{"compound": "La-incorporated HfO2/SiO2 on Si(001)", "system": "added P atom (bonded to 1 O at 1.65 Å and 2 Si at 2.33 Å; 0.3 Å into the Si from the Si/SiO2 interface at the channel's lower face) at a Si dangling bond (backed by two Si and one O) with P in place of the Si (charge 0; 0.3 Å into the Si from the Si/SiO2 interface at the channel's lower face) in a stack", "method": "r2SCAN ΔSCF on HSE06 geometries", "remark": "atoms' shifts narrowly missed their lab check; one small model of the interface", "Si-VBM-referenced P 2p3/2 binding energy Eb with single-line calibration to experiment [eV]": 129.81}
{"compound": "SiO2 on the basal planes of 4H-SiC", "system": "added P atom (bonded to 3 Si at 2.17 to 2.19 Å; 0.3 Å into the 4H-SiC from the interface at the C face (000-1) of 4H-SiC) at a C dangling bond (backed by three Si) with P in place of the C (charge 0; 0.3 Å into the 4H-SiC from the interface at the C face (000-1) of 4H-SiC) in a stack", "method": "HSE06 ΔSCF", "remark": "atoms' shifts narrowly missed their lab check; one small model of the interface", "P 2p3/2 core-electron binding energy (CEBE) from the 4H-SiC VBM, with one-line calibration to experiment [eV]": 126.89}